Calculated properties

According to r²SCAN + a Boltzmann size-effect model, A15 Mo3Al (space group Pm-3n) ((001) top surface, current along [100], single crystal with fully diffuse surfaces) (remark: not checked against measurements; its bulk resistivity comes from a calculation that missed its lab check) has a 295 K resistivity of a 5 nm-thick film of 41.8 micro-ohm cm, a 295 K resistivity of a 10 nm-thick film of 31.1 micro-ohm cm and a 295 K resistivity of a 20 nm-thick film of 25.7 micro-ohm cm.
According to r²SCAN-D4 on a saddle from the learned potential OrbMol-v2, the formation of Mo(CH<sub>3</sub>O)(OH)Cl<sub>2</sub> from MoO<sub>2</sub>Cl<sub>2</sub> and CH<sub>4</sub> via gas-phase addition (remark: not checked against measurements; DFT didn't confirm this saddle) has an electronic energy of the singlet transition state relative to the separated reactants of 308.2 kJ mol⁻¹.
According to DFT (PBEsol), Cr interstitial migration in 2H-aluminum nitride (path: the lowest for long-range travel within one plane, charge +3) (remark: a rival form or path lies close; the supercell may bias an open shell's anisotropy; not checked against measurements) has a rate of change of the diffusion barrier with equibiaxial tensile strain in the (001) plane of -35 meV/%, a lowest (signed) strain coefficient of the migration energy among orientations, under uniaxial tension along [100] of -101 meV/% and a largest (most positive) strain coefficient of the migration energy among orientations, under uniaxial tension along [100] of 41 meV/%.
According to B3LYP-D4/C-PCM, the fourth transition state in the aqueous cleavage of the Si-N bond of Si(NH2)3-N(SiH3)2 (a cluster model of silicon nitride) by water (helped by NH3) (3 further explicit waters, etchant at 1 mol/L, associative path; at this point: H transfer) has a Si–N distance to the leaving group of 1.972 Å and an absolute value of the imaginary frequency of 1162 cm⁻¹.
According to RPBE + transition-state theory with r²SCAN vibrations, the Al adatom on La-terminated C15 Al2La(331) (ideal cut, lowest-energy termination) (remark: the same calculation in r2SCAN missed its lab check on pure metals' adatoms; this ideal face wouldn't be stable in equilibrium) has a log10[D<sub>d</sub> (cm²/s)] along [-110] at T = 300 °C of -9.1.
According to r2SCAN meta-GGA, oxygen vacancy (V_O) close to the interface between amorphous SiO<sub>2</sub> and amorphous InGaZnO<sub>4</sub> (1.3 Å into the amorphous SiO2 from interface 2, total charge +1, reaction: among the atoms of Si-H-Si, a step that breaks In-O, Zn-O, Zn-O, O-Si and Si-H and forms In-O, Zn-O, Si-Si and O-H) (remark: one path at one site in one model; the products have a lower arrangement; not checked against measurements) has an energy of the final state relative to the initial state of 2.85 eV.
According to B2GP-PLYP-D3(BJ)//ωB97X-D3(BJ), gaseous YI3 (name: yttrium triiodide) (remark: not checked against measurements; probably a little low, as the bonds to iodine come out too short) has a vertical electron affinity of 1.60 eV and a first VDE of the corresponding monoanion of 1.79 eV.
According to LAK on r²SCAN geometries, a Ga atom (bonded to 4 O; 3.93 Å from the defect) at an O vacancy holding two H (charge 0; as two H on metals; the missing O was bonded to 1 Ga and 2 Zn; nearest metals Zn at 1.7 Å, Ga at 2.2 Å, Zn at 2.6 Å, Zn at 3.3 Å and Ga at 3.7 Å) in reduced-density amorphous InGaZnO<sub>4</sub> (ρ = 5.53 g cm⁻³) (remark: such values missed their lab check; a learned potential made the glass; includes a lasting rearrangement of the glass) has a ⁷¹Ga quadrupolar coupling constant C_Q of -18.7 MHz.
At the rev-vdW-DF2//r²SCAN+rVV10 level, the reaction PH3(g) → PH2* + H* (dissociative adsorption) at the two atoms of one dimer (bare Ge and bare Ge) on Ge(001)-(2×1) with all other surface sites capped by Cl (2.56 nm² surface cell) (remark: r2SCAN+rVV10 missed its lab check on barriers) shows a surface reaction barrier from the adsorbed reactant, E<sub>act</sub> of 1.15 eV, an energy of the transition state above the separated reactants of -0.17 eV and a reverse barrier height E<sub>b</sub>,rev of 1.18 eV.
At the r2SCAN meta-GGA level, H interstitial near the amorphous Al<sub>2</sub>O<sub>3</sub>/amorphous InGa<sub>3</sub>Zn<sub>2</sub>O<sub>8</sub> interface (0.6 Å from interface 1 in a-InGa<sub>3</sub>Zn<sub>2</sub>O<sub>8</sub>, bonded to 1 O for q = +1 and to 1 Ga + 1 Zn for q = -1) (remark: one site in one model; the H stays a proton, with its electrons on the stack's own atoms; not converged with the cell's size; its depth differs with its charge; the same calculation in HSE06 missed its lab check) shows a U_eff (q = 0) of -3.02 eV.
According to transition-state theory on optB88-vdW//r²SCAN+rVV10, the reaction HfCl4 → HfCl3* + Cl* at a full inhibitor layer of 3-hexyne (bound by hexyne → C6H9* + ½ H2; 2.7 per nm²) on pristine Cu(111) (1.48 nm² supercell, gas pressure 10 Pa) (remark: not checked against measurements; the inhibitors move aside, over an unknown barrier; with estimated vibrations) has an Arrhenius activation energy of the reaction from the adsorbed state at 250 °C of 0.50 eV, a log10(k/s⁻¹) from the adsorbed state at 250 °C of 8.3, a lg(k<sub>rev</sub>/s⁻¹), T = 250 °C of 11.4 and a log10 of the one-way (forward) rate per site in s⁻¹ at 250 °C, with no reverse reaction of 3.5.
At the ωB97X-D3(BJ) level, gaseous BCl2(AsH3)⁺ (singlet, cation of: (arsine)dichloroboron) shows a B–Cl interatomic distance (central atom to ligand) of 1.700 Å, a B–As distance of 2.070 Å, an As–B–Cl angle of 116 ° and a Cl–B–Cl angle of 128 °.
According to rev-vdW-DF2, an antiparallel bilayer of PtSe2 sliding from AbC AcB to AbC BaC stacking (under a vertical pressure of 4 GPa, sites lettered from the bottom, anions in capitals) (remark: the same calculation in r2SCAN+rVV10 missed its lab check; sensitive to the choice of valence shells) has a Frenkel–Kontorova soliton width for a shear wall of 1.81 nm.
According to r²SCAN ΔSCF on r²SCAN+rVV10 geometries, an N atom (in C7H11HfN; bonded to 2 C and Hf; accepting an H bond from O) of the adsorbed product of the step O-H* + O-Hf(C5H5)(NMe2)2* → (O)2Hf(C5H5)(NMe2)* + HNMe2 (earlier: HfCp(NMe2)3 binds at O-H and loses NMe2 as HNMe2) on amorphous SiO<sub>2</sub> surface at a coverage of 4.1 OH per nm² (coverage = 0.69/nm2) (remark: its lab check passed, but had no case like this; one small patch, and a learned potential made the glass; the surface is metastable, as it has a lower form; the product may have lower forms) has a N 1s binding energy (referenced to the vacuum level of the adsorbate-free surface, calibrated to one measured line) of 403.88 eV.
At the HSE06 hybrid DFT level, C on O's site in HfO2 (space group Pca21) (charge -1, spin 1/2, on the O site with 4 Hf at a mean 2.18 Å, about C1 symmetry, nucleus: C with 4 Hf at 2.13 to 2.21 Å, part of the defect and with the most spin) (remark: the electron may be partly the host's own) shows a smallest-magnitude principal component of the carbon-13 HFC tensor of -28.1 MHz, a ¹³C hyperfine principal value A<sub>2</sub> (intermediate in magnitude) of -29.2 MHz, a largest-magnitude principal component of the carbon-13 HFC tensor of 149 MHz and a part of the ¹³C hyperfine constant a<sub>iso</sub> due to core-electron spin polarization of -68.6 MHz.
At the r2SCAN meta-GGA level, H-covered fluorite NiSi<sub>2</sub>(111) (Si-terminated substrate, 8.0 adatoms per nm², randomly placed and annealed) (mean over 2 realizations, cleaved with the outermost layer 0.78 Å above the underlying (Ni) layer, in-plane cell area 151 Å²) (remark: not checked against measurements) shows a share of surface-reflected electrons that conserve k∥ of 0.76 and a R<sub>inter</sub> (fraction of electrons reflected into another band) of 0.33.
According to optB88-vdW//r²SCAN+rVV10, the reaction O-H* + HfCp(OMe)3 → O-Hf(OMe)3* + CpH (HfCp(OMe)3 = (cyclopentadienyl)trimethoxohafnium) on amorphous MoO3 with 4.1 OH per nm² (a model of molybdenum's native oxide) (1.46 nm² cell) (remark: r2SCAN+rVV10 missed its lab check on barriers; one patch of a glass that a learned potential made) has a saddle-point energy relative to the isolated reactants of -1.18 eV.
According to RPBE ΔSCF on r²SCAN+rVV10 geometries, a C atom (bonded to 3 H and Si; one of 4 alike) of intact adsorbed SiMe4 on clean (110)-oriented RuAl surface (coverage = 1.00/nm2) (remark: not checked against measurements; the hole is probably overscreened in this small cell; a charge-transfer final state, so the main line may lie higher) has a core-level C 1s binding-energy shift (relative to C bonded to 3 H and Si in gaseous SiMe4, after adding the adsorbate-free surface's work function) of -0.28 eV.
According to r2SCAN meta-GGA, Cd-doped tetragonal (P42/nmc) HfO<sub>2</sub> with Cd on 3.12% of cation sites and compensating vacancies on 1.56% of O sites (cell and ions relaxed to zero stress, single Hf<sub>31</sub>CdO<sub>63</sub> SQS cell) (remark: not checked against measurements; the tetragonal cell has distorted in this method) has a shortest axis of the pseudocubic unit cell of 5.074 Å, a length of the middle pseudocubic axis of 5.083 Å and a longest pseudocubic axis of 5.209 Å.
According to rev-vdW-DF2//r²SCAN+rVV10, the reaction Ni(SMe2)2* + 2 Cl* → Ni vacancy + NiCl2(SMe2)2(g) at a top Ni atom (originally bonded to 5 Cl) on (10-14) surface of NiCl<sub>2</sub> (1.44 nm² surface cell) (remark: not checked against measurements; another spin state is close in energy) has an energy required for desorption of the etch product of 2.53 eV.
At the ωB97X-D3(BJ) level, the vapor-phase oxidative addition (OA) step Pt(CH<sub>3</sub>)<sub>2</sub>(CO)<sub>2</sub> + HCl → PtH(CH<sub>3</sub>)<sub>2</sub>Cl(CO)<sub>2</sub> shows a Hirshfeld charge q_Pt in reactant 1 of 0.27 e, a Cl–H interatomic distance for the bond undergoing reaction in the second reactant of 1.28 Å, a Cl-H Mayer BO (reacting bond, reactant 2) of 0.99 and a Hirshfeld charge at the Cl center of the second reactant of -0.13 e.
According to HSE06 hybrid DFT, a Si vacancy with added 2 H near the interface of HfO2/SiO2 on Si0.75Ge0.25(001) strained to Si (3.1 Å below interface 1 on the Si<sub>0.75</sub>Ge<sub>0.25</sub> side, top SiO<sub>2</sub>/Si<sub>0.75</sub>Ge<sub>0.25</sub>(001) interface) (remark: one site in one model; this method missed its lab check) has an A<sub>iso</sub>(29Si) of the atom with the highest spin population, q = -1 of -433.1 MHz.
According to a collision-limit estimate on ωB97M-V//PBE0-D3(BJ), the gas-phase reaction BMe2(O2CH) → BMe2 + O2CH (remark: not checked against measurements) has an upper limit of log10 k∞ (k∞ in s⁻¹) at 200 °C of -41.4, an upper limit of log10 k∞ (k∞ in s⁻¹) at 300 °C of -30.6 and an upper limit of log10 k∞ (k∞ in s⁻¹) at 400 °C of -23.0.
At the PBE0-D3(BJ)//ωB97X-D3(BJ) level, the gas-phase dissociative ionization e⁻ + Ir(hfac)(CO)2 → Ir(CO)2⁺ + hfac + 2 e⁻ (hfac: hexafluoroacetylacetonato) (remark: not checked against measurements; a ground state's spin is unsure) shows a thermochemical onset at 0 K of 13.15 eV.